First-principles data

1. tungsten-doped Zn2SnO4 (P4122) with W substituting on 6.25% of Sn sites (7.7×10²⁰ cm⁻³), neutral dopants arranged periodically, fixed undoped r2SCAN cell, without spin-orbit interaction: TASK on r²SCAN geometries (remark: not checked against measurements; the band is ill-defined, so it's taken as rigid; dopant states pin the Fermi level, so the carrier count is an estimate) EF − EC 0.533 eV
2. AlAs (F-43m) with S on 6.25% of the As sites (1.4×10²¹ cm⁻³), periodic array of neutral dopants, at the undoped r2SCAN lattice, no spin-orbit coupling: DFT (r2SCAN) (remark: not checked against measurements) EF − EC 0.483 eV
3. bromine-doped In2O3 (Ia-3) containing 9.5×10²⁰ cm⁻³ of substitutional Br_O (2.08% of that sublattice), neutral dopants arranged periodically, fixed undoped r2SCAN cell, without spin-orbit interaction: HSE06 on r²SCAN geometries (remark: not checked against measurements) penetration of the Fermi level into the rigid conduction band of the undoped host filled with as many electrons 1.201 eV, electronic density of states at EF from the undoped band structure, rigidly filled with the same number of conduction electrons 1.5e+21 per eV per cm³
4. Zn2SnO4 (P4122) with 25% Sb substitution for Sn (3.1×10²¹ cm⁻³), neutral dopants arranged periodically, fixed undoped r2SCAN cell, without spin-orbit interaction: HSE06 on r²SCAN geometries (remark: not checked against measurements) penetration of the Fermi level into the rigid conduction band of the undoped host filled with as many electrons 1.938 eV, electronic density of states at EF from the undoped band structure, rigidly filled with the same number of conduction electrons 3.4e+21 per eV per cm³
5. GaAlAs2 (space group P-4m2) in which Si replaces 3.12% of the Al atoms (3.4×10²⁰ cm⁻³), atomically ordered alloy, neutral dopants on a regular lattice, r2SCAN cell of the dopant-free crystal, SOC off: TASK on r²SCAN geometries (remark: not checked against measurements; the sampled k-points may miss some valleys) EF − EC 0.361 eV
6. ZnO (P63mc) with As on 2.78% of the Zn sites (1.2×10²¹ cm⁻³), periodic array of neutral dopants, at the undoped r2SCAN lattice, site symmetry m, no spin-orbit coupling: LAK on r²SCAN geometries (remark: not checked against measurements; another form is close in energy, and other methods may prefer it) penetration of the Fermi level into the rigid conduction band of the undoped host filled with as many electrons 1.181 eV, electronic density of states at EF from the undoped band structure, rigidly filled with the same number of conduction electrons 2e+21 per eV per cm³
7. antimony-doped diamond (Fd-3m, 0.781% of C sites substituted, 1.4×10²¹ cm⁻³), neutral dopants arranged periodically, fixed undoped r2SCAN cell, without spin-orbit interaction: DFT (r2SCAN) (remark: not checked against measurements) Fermi level referenced to the CBM in the charged, jellium-compensated undoped cell with as many conduction electrons 0.272 eV
8. α-Ga2O3 (R-3c) doped with H on 2.08% of the O sites (1.3×10²¹ cm⁻³), neutral dopants arranged periodically, fixed undoped r2SCAN cell, without spin-orbit interaction: LAK on r²SCAN geometries (remark: not checked against measurements; the Fermi level is uncertain) EF − EC 0.890 eV
9. Se-doped BP (F-43m, 6.7×10²⁰ cm⁻³, 1.56% of P sites substituted), neutral dopants arranged periodically, fixed undoped r2SCAN cell, without spin-orbit interaction: TASK on r²SCAN geometries (remark: not checked against measurements) Fermi level referenced to the CBM in the charged, jellium-compensated undoped cell with as many conduction electrons 0.199 eV
10. MgZnO2 in space group Pmc2₁ doped to 2.6×10²¹ cm⁻³ with Ga on the Mg sublattice (12.5% of sites), atomically ordered alloy, neutral dopants on a regular lattice, r2SCAN cell of the dopant-free crystal, SOC off: DFT (r2SCAN) (remark: not checked against measurements) EF − EC 1.559 eV
11. cubic SrTiO3 (Pm-3m) with Sb on 12.5% of the Ti sites (2.1×10²¹ cm⁻³), periodic array of neutral dopants, at the undoped r2SCAN lattice, no spin-orbit coupling: TASK on r²SCAN geometries (remark: not checked against measurements; forms that distort the whole host were lower) penetration of the Fermi level into the rigid conduction band of the undoped host filled with as many electrons 0.203 eV, electronic density of states at EF from the undoped band structure, rigidly filled with the same number of conduction electrons 1.7e+22 per eV per cm³
12. Si-doped BP (F-43m, 3.12% of B sites substituted, 1.3×10²¹ cm⁻³), neutral dopants arranged periodically, fixed undoped r2SCAN cell, without spin-orbit interaction: HSE06 on r²SCAN geometries (remark: not checked against measurements) penetration of the Fermi level into the rigid conduction band of the undoped host filled with as many electrons 0.310 eV, electronic density of states at EF from the undoped band structure, rigidly filled with the same number of conduction electrons 6.9e+21 per eV per cm³
13. antimony-doped In2O3 (Ia-3) containing 4.8×10²⁰ cm⁻³ of substitutional Sb_In (1.56% of that sublattice), neutral dopant in a periodic supercell, site coordinated by 6 O, undoped r2SCAN lattice parameters, without SOC: LAK on r²SCAN geometries (remark: not checked against measurements) penetration of the Fermi level into the rigid conduction band of the undoped host filled with as many electrons 1.172 eV, electronic density of states at EF from the undoped band structure, rigidly filled with the same number of conduction electrons 1.6e+21 per eV per cm³
14. GaSb (F-43m) with Se on 6.25% of the Sb sites (1.1×10²¹ cm⁻³), periodic array of neutral dopants, at the undoped r2SCAN+rVV10 lattice, no spin-orbit coupling: TASK on r²SCAN geometries (remark: not checked against measurements; the band is ill-defined at some k-points; the Fermi level is uncertain; the sampled k-points may miss some valleys) EF − EC 0.779 eV
15. P6₃mc phase of ZnO with 1.39% of its zinc atoms replaced by niobium (5.9×10²⁰ cm⁻³), supercell with periodic neutral dopants, lattice constants from r2SCAN for the undoped host, m site, no spin-orbit: DFT (r2SCAN) (remark: not checked against measurements; another form is close in energy, and other methods may prefer it) EF − EC 1.201 eV
16. Se-doped BP (F-43m, 3.12% of P sites substituted, 1.3×10²¹ cm⁻³), neutral dopants arranged periodically, fixed undoped r2SCAN cell, without spin-orbit interaction: LAK on r²SCAN geometries (remark: not checked against measurements) Fermi level referenced to the CBM in the charged, jellium-compensated undoped cell with as many conduction electrons 0.297 eV
17. P6₃mc phase of ZnO with 1.39% of its zinc atoms replaced by tantalum (5.9×10²⁰ cm⁻³), non-SOC calculation, ordered array of charge-neutral dopants, undoped r2SCAN cell parameters, dopant point group 3m: DFT (r2SCAN) (remark: not checked against measurements; another form is close in energy, and other methods may prefer it) penetration of the Fermi level into the rigid conduction band of the undoped host filled with as many electrons 0.869 eV, electronic density of states at EF from the undoped band structure, rigidly filled with the same number of conduction electrons 1.4e+21 per eV per cm³
18. Zn2SnO4 (P4122) with 12.5% Ti substitution for Zn (3.1×10²¹ cm⁻³), neutral dopant in a periodic supercell, site coordinated by 6 O, undoped r2SCAN lattice parameters, without SOC: HSE06 on r²SCAN geometries (remark: not checked against measurements; the Fermi level is uncertain) EF − EC 1.899 eV
19. I-substituted β-Ga2O3 (C2/m, I on O sites, I/(I+O) = 5.56 at.%, 3.2×10²¹ cm⁻³), periodic charge-neutral dopants, site bordering 3 Ga (1 fourfold-coordinated), lattice of the undoped crystal from r2SCAN, no spin-orbit coupling: HSE06 on r²SCAN geometries (remark: not checked against measurements) Fermi level referenced to the CBM in the charged, jellium-compensated undoped cell with as many conduction electrons 2.039 eV
20. anatase TiO2 (I41/amd) with Sb on 1.56% of the Ti sites (4.6×10²⁰ cm⁻³), periodic array of neutral dopants, at the undoped r2SCAN lattice, no spin-orbit coupling: LAK on r²SCAN geometries (remark: not checked against measurements) Fermi level referenced to the CBM in the charged, jellium-compensated undoped cell with as many conduction electrons 0.206 eV